DFT results

Within DD-RSH-CAM, Ce on Ge's site in zinc-blende GeSi in F-43m is found to have a r_min(Ce–Si), charge state q = +1 of 2.76 angstrom, a Ce displacement from the ideal lattice site, charge state +1 of 1.25 angstrom, a r_min(Ce–Si), charge state q = -1 of 2.77 angstrom and a Ce displacement from the ideal lattice site, charge state -1 of 1.16 angstrom.
Substitutional Ce in c-Si was studied in DFT-HSE06, where its r_min(Ce–Si), charge state q = +1 equals 2.73 angstrom, its Ce displacement from the ideal lattice site, charge state +1 equals 1.15 angstrom, its r_min(Ce–Si), charge state q = 0 equals 2.77 angstrom, its Ce displacement from the ideal lattice site, charge state 0 equals 1.12 angstrom, its r_min(Ce–Si), charge state q = -1 equals 2.77 angstrom and its Ce displacement from the ideal lattice site, charge state -1 equals 1.10 angstrom.